## KNaPo (Pnma)
hybrid DFT (HSE06) results
calculated E<sub>g</sub>^dir: 1.94 eV
calculated SOC-corrected band gap: 1.24 eV
calculated E<sub>g</sub>^dir (with SOC): 1.24 eV